an O vacancy near the interface of Al2O3 on 4H-SiC(0001), 4.3 Å into the amorphous Al2O3 from interface 2, the C face, (000-1), of 4H-SiC against Al2O3, at a site bonded to 3 Al by HISS (remark: one site in one model; not converged with the cell's size; a lower structure may be missing; the same calculation in HSE06 missed its lab check) => Et − Ev (+2/0), 4H-SiC 1.92 eV
hydrogenated amorphous silicon carbon nitride (SiCN:H) with 39 at.% H (model composition Si36N22C28H54), one H2O molecule, energetically preferred site in one glass model, centered 1.84 Å from the nearest atom of the unperturbed network, closest approach O–H at 1.83 Å by rev-vdW-DF2 on r2SCAN+rVV10 geometries (remark: not checked against measurements; the glass is a bond-switching model; for the intact gas, which may also react with the glass) => E_sol (vs. free gas, < 0 if bound) -0.59 eV
OH-terminated amorphous SiO2 (4.1 OH nm⁻²), reaction O-H* + Ge2H6 → O-GeH3* + GeH4, 1.45 nm² surface unit cell, gas-phase pressure of 10 Pa by transition-state theory on rev-vdW-DF2//r2SCAN+rVV10 (remark: this method missed its lab check on sticking probabilities; one patch of a glass that a learned potential made; the slab has a lower form; with estimated vibrations) => log10 of net reaction events per site per second at 150 °C, disregarding competing reactions -18.0, log10 of net reaction events per site per second at 250 °C, disregarding competing reactions -14.5, log10 of net reaction events per site per second at 350 °C, disregarding competing reactions -12.2, log10 of net reaction events per site per second at 450 °C, disregarding competing reactions -10.5
CaF2 (Fm-3m), Y incorporated on the Ca sublattice, global-minimum configuration found for each charge state by DFT-HSE06 (remark: not checked against measurements) => isotropic elastic dipole in charge state +1 with the Fermi level at the VBM (positive for lattice expansion) -0.2 eV
Ti-site W at the (131) twin boundary in the C54 phase of TiSi2, one solute per 0.73 nm² of boundary, lattice parameters ordered a < b < c by DFT-r2SCAN (remark: not checked against measurements) => Rice-Wang change in work of separation per solute atom, solute at its most stable site on either fracture surface (negative if embrittling) -0.11 eV, change in work of separation per area, solute in the most favourable surface site on either side of the fracture -0.02 J/m², free-surface segregation energy ΔE_seg^FS in TiSi2, relative to the solute on a substitutional bulk site, for the most stable site on either fracture surface (negative = segregation favored) -0.02 eV
gadolinium and titanium co-doped monoclinic ZrO2 (P21/c) on 6.25% and 3.12% of cation sites respectively, with 1.56% of O sites vacant for charge compensation, σ = 0, single SQS configuration, Zr29Gd2TiO63 by r2SCAN+rVV10 => mean Born charge of gadolinium 4.03 e, mean Born charge of zirconium 5.28 e, mean Born charge of titanium 4.70 e, mean Born charge of oxygen -2.64 e
bixbyite In2O3 (Ia-3), Co incorporated on the In sublattice, charge 0, spin 2, on the In site with 6 O at a mean 2.18 Å, about S6 symmetry, nucleus: In with 6 O at 2.17 to 2.19 Å, 5.07 Å from the atom with the most spin, mean of 6 alike by PBEsol on HSE06 geometries (remark: the isotropic part lacks core polarization) => indium-115 isotropic HFC constant -1.84 MHz, axial component of the ¹¹⁵In hyperfine tensor, (A∥ − a_iso)/2 0.10 MHz
an isolated pair of neutral Ga and As atoms, lowest electronic state found, head-on collision, by centre-of-mass energy by scalar-relativistic LDA (remark: not checked against measurements) => internuclear separation at closest approach for E = 1 eV 1.696 angstrom, internuclear separation at closest approach for E = 3 eV 1.616 angstrom, internuclear separation at closest approach for E = 10 eV 1.454 angstrom, internuclear separation at closest approach for E = 30 eV 1.248 angstrom, internuclear separation at closest approach for E = 100 eV 1.001 angstrom, internuclear separation at closest approach for E = 300 eV 0.797 angstrom